First-principles data

Within r2SCAN+rVV10, C2H2 adsorbed on α-quartz SiO2(0001) with 9.7 × 10¹⁴ geminal silanols per cm² (coverage 0.70 per nm², intact) is found to have a shortest adsorbate-surface H(ads)···O(surf) contact (non-bonded) of 2.37 Å, a maximum change in C–H bond length upon adsorption of 0.002 Å and a largest Δr(C–C) upon adsorption of 0.001 Å. Within HSE06 on r2SCAN geometries, a Zn atom (bonded to 4 O at 1.95 to 2.01 Å) in amorphous In-Ga-Zn-O (In:Ga:Zn = 1:3:6) (defect-free, quenched sample 2) (remark: such values missed their lab check; a learned potential made the glass) is found to have a zinc-67 quadrupolar coupling C_Q of 19.8 MHz. An O atom (bonded to 2 In and 1 Ga; 2.99 Å from the defect) at an O vacancy (charge 0; the missing O was bonded to 2 In and 2 Zn; nearest metals In at 1.5 Å, Zn at 2.3 Å, In at 2.3 Å, Zn at 3.3 Å and Ga at 3.4 Å) in amorphous InGaZnO4 of low density (5.24 g/cm³) was studied in r²SCAN (remark: not checked against measurements; a learned potential made the glass; with the core hole its sign may differ), where its initial-state ΔBE(O 1s) vs. the O mean in the defect-free film equals 0.12 eV and its ΔEB(O 1s, initial state) with respect to the same site in the defect-free cell equals 0.09 eV. Within HSE06, the aluminum–vacancy complex (Al(Ti)–V(O)) in rutile (titanium dioxide) (charge 0, spin 1/2, about C1 symmetry, nucleus: Ti with 6 O at 1.99 to 2.08 Å, with the most spin) (remark: not checked against measurements) is found to have an e²qQ/h of ⁴⁷Ti of 36.5 MHz and a η of 0.44. interstitial O in amorphous In-Ga-Zn oxide (In:Ga:Zn = 1:4:1) (at a site where it rests at charge 0 as a peroxide ion, with O bonded to Ga at 1.96 Å, In at 2.28 Å, and O bonded to Ga at 1.97 Å, Ga at 2.11 Å, Fermi level at the conduction band minimum, against ½O2) was studied in HISS (remark: a learned potential made the glass; not checked against measurements, and a related check on crystals missed; a single hole may be bound too weakly; one site in one model), where its charged-state formation energy (q = -1) equals 0.02 eV. Within HSE06, interstitial Ir in monoclinic HfO2 [P21/c] (in its lowest form at each charge) (remark: not checked against measurements) is found to have a (2+/+) level relative to the valence band maximum of 2.30 eV, a d(ET − EV)/dp, +2/+1 level of 6 meV/GPa and a pressure coefficient of EC − ε(+2/+1) of -6 meV/GPa. Within r2SCAN+rVV10, MoCl5 on the fully Si–OH terminated 4H-SiC(0001) surface (coverage 1.02 per nm², intact) (remark: the gap nearly closes, so it's sensitive to the cell and method; an idealized termination) is found to have a shortest adsorbate-surface Cl(ads)···H(surf) contact (non-bonded) of 2.71 Å and a maximum change in Mo–Cl bond length upon adsorption of 0.061 Å. Within HSE06 ΔSCF on r2SCAN geometries, F on S's site in 2H-MoS2 [P63/mmc] (2H polytype, at the measured lattice, charge +1, atom: F with 3 Mo at 2.21 Å and 1 S at 2.80 Å, part of the defect) (remark: such values missed their lab check, which had only other elements) is found to have a F 1s core-level binding energy shift relative to substitutional F on the S site in charge state -1 of 2.66 eV. Within TASK, interstitial H near the interface of amorphous Al2O3 on β-Ga2O3(-201) (1.1 Å into the amorphous Al2O3 from interface 2, bonded to 1 O at charge +1, bonded to 1 Ga at charge -1) (remark: one site in one model; shallow levels aren't counted) is found to have a stable charge with the Fermi level at the VBM of β-Ga2O3 of 1 e and a stable charge with the Fermi level at the CBM of β-Ga2O3 of -1 e. Within r2SCAN+rVV10, one Ti atom on free-standing monolayer 1H-WS2 with one S vacancy in the upper face (where it lands from below) (remark: this method missed its lab check) is found to have a z coordinate relative to the sheet's mid-plane of -3.03 Å. an adlayer of C2H4 on Si-terminated IrSi(011) (axes b < a < c) (1.57 nm² cell) was studied in RPBE//rev-vdW-DF2 (remark: not checked against measurements; lies above a mixture of thinner and denser layers in rev-vdW-DF2), where its mean adsorption energy (per adsorbate, negative for favorable adsorption) at a surface density of 1.9 nm⁻² equals -0.48 eV, its mean adsorption energy (per adsorbate, negative for favorable adsorption) at a surface density of 2.5 nm⁻² equals -0.49 eV and its mean adsorption energy (per adsorbate, negative for favorable adsorption) at a surface density of 3.8 nm⁻² equals -0.47 eV. The reaction GeCl4(g) → GeCl3* + Cl* (dissociative adsorption) at neighbouring atoms of two dimers in one row (bare Ge and bare Ge) on otherwise H-covered Si(001)-2×1 (2.36 nm² cell) was studied in transition-state theory on RPBE//r2SCAN+rVV10 (remark: r2SCAN+rVV10 missed its lab check on barriers; a lower path may exist), where its log₁₀ of the rate of crossing the barrier from the gas, per free site, in s⁻¹, at p = 1 Torr and T = 400 °C equals -3.4, its log₁₀ of the rate of crossing the barrier from the gas, per free site, in s⁻¹, at p = 1 Torr and T = 600 °C equals -2.1, its log₁₀ of the rate of crossing the barrier from the gas, per free site, in s⁻¹, at p = 1 Torr and T = 800 °C equals -1.3 and its log₁₀ of the rate of crossing the barrier from the gas, per free site, in s⁻¹, at p = 1 Torr and T = 1000 °C equals -0.7. aqueous Si(NH2)3-N(SiH3)2 (before any attack on the bond shown by the dash) was studied in B3LYP-D4/C-PCM, where its length of the Si–N bond to the leaving group equals 1.753 Å. Within RPBE//rev-vdW-DF2, the elementary step CoCl2* + SiCl3* → CoCl* + SiCl4* on Co/Si-terminated CoSi(100) is found to have an Ea relative to separately adsorbed reactants of 1.30 eV. GaN [P63mc] (wurtzite structure, in shear on (11-20) along [0001], other stresses relaxed) was studied in PBEsol, where its true shear stress at a shear strain of 21% equals 18.2 GPa, its true shear stress at a shear strain of 24.5% equals 20.8 GPa, its true shear stress at a shear strain of 28% equals 23.1 GPa and its true shear stress at a shear strain of 31.5% equals 25.0 GPa. Within ωB97M-V//ωB97X-D3(BJ), the gas-phase ligand exchange Al(CH3CH(CH3)O)(CH3)2 + Zn(C2H5)2 → Al(CH3CH(CH3)O)(C2H5)(CH3) + Zn(C2H5)(CH3) (remark: not checked against measurements) is found to have an enthalpy of reaction at 298 K of -2.5 kJ/mol, a reaction Gibbs energy ΔrG at 100 °C and 1 bar of -1.9 kJ/mol, a reaction Gibbs energy ΔrG at 200 °C and 1 bar of -1.7 kJ/mol, a reaction Gibbs energy ΔrG at 300 °C and 1 bar of -1.5 kJ/mol and a reaction Gibbs energy ΔrG at 400 °C and 1 bar of -1.3 kJ/mol. The reaction Hf-O + H2 → Hf-H + H-O of one molecule with one Hf-O bond in glassy HfSiO4 (at one 1.94 Å bond picked for a low transition state and for a low product, with the attacked Hf bonded to 7 O, and the leaving O to 2 Hf at an angle of 122° to the bond) was studied in r2SCAN+rVV10 (remark: not checked against measurements; a learned potential made the glass; other bonds change too; the search is unsure in glasses with a metal), where its initial-state energy (molecule next to the bond) referenced to the free gas and the bare glass equals 0.36 eV. Within ωB97M-V//ωB97X-D3(BJ), the gas-phase ion-pair formation e⁻ + GeH2(thf) → GeH2⁻ + THF⁺ + e⁻ (thf: tetrahydrofuran) (remark: not checked against measurements) is found to have a thermodynamic threshold (T = 0 K) of 8.96 eV. Within B2GP-PLYP-D3(BJ)//ωB97X-D3(BJ), the gas-phase dissociation AlMeCl → AlMe + Cl (remark: not checked against measurements) is found to have a bond dissociation energy at 0 K of 3.62 eV. Within harmonic transition-state theory on r2SCAN+rVV10//rev-vdW-DF2, MoO2Cl2* → MoOCl2* + O* on the Mo/Si-terminated (110) surface of tetragonal MoSi2 (remark: the same calculation in rev-vdW-DF2 missed its lab check on barriers; it probably has a faster way to split) is found to have a log10 of the forward rate coefficient in s⁻¹ at 200 °C of 9.9, a log10 of the forward rate coefficient in s⁻¹ at 300 °C of 10.5, a log10 of the forward rate coefficient in s⁻¹ at 400 °C of 10.9, a log₁₀(k_−1/s⁻¹), reverse step, per site with θ = 1 for each reacting adsorbate, T = 300 °C of 7.0 and a log10 of the reactive sticking coefficient at 300 °C of 0.0. C on N's site next to C on Si's site in beta-Si3N4 [P63/m] (charge +2, spin 1/2, on the N site with 3 Si at a mean 1.73 Å, about Cs symmetry, nucleus: Si with 4 N at 1.71 to 1.74 Å, 2.78 Å from the atom with the most spin, mean of 2 alike) was studied in r2SCAN on HSE06 geometries (remark: the isotropic part lacks core polarization), where its isotropic hyperfine constant a(²⁹Si) equals -72.9 MHz and its axial component b of the ²⁹Si hyperfine tensor (A∥ = a + 2b) equals -4.97 MHz. Within HSE06, the tin–vacancy complex (Sn(Zn)–V(Zn)) in zinc oxide (ZnO) (charge +2, spin 1, about Cs symmetry, nucleus: Zn with 4 O at 1.94 to 2.02 Å, 2.02 Å from the atom with the most spin, mean of 2 alike) (remark: the isotropic part lacks core polarization) is found to have a smallest-magnitude principal value of the ⁶⁷Zn hyperfine tensor of -6.58 MHz, a principal component of A(⁶⁷Zn) with the second-largest absolute value of -9.49 MHz and a largest-magnitude principal value of the ⁶⁷Zn hyperfine tensor of -9.85 MHz. Within r²SCAN, 4H-SiC (P63mc) with Ga on 1.56% of the Si sites (7.6×10²⁰ cm⁻³) (periodic array of neutral dopants, site beside 4 C (hexagonal), at the undoped r2SCAN lattice, site symmetry 3m, no spin-orbit coupling) (remark: not checked against measurements; another form is close in energy, and other methods may prefer it) is found to have a p/NA of 1. Within scalar-relativistic PBE0, an isolated neutral Al–Mn atom pair (lowest electronic state found, relative to the separate atoms) (remark: not checked against measurements) is found to have a V(r = 1 Å) of 61.33 eV, a V(r = 1.1 Å) of 39.07 eV, a V(r = 1.2 Å) of 25.31 eV, a V(r = 1.3 Å) of 16.52 eV, a V(r = 1.4 Å) of 10.94 eV and a V(r = 1.5 Å) of 7.254 eV.